Calculated properties

Within DFT-PBE, Ga1 Ge1 In10 in C2, #5 is found to have an average of the 12 shortest interatomic distances from the Ge site of 3.313 Å.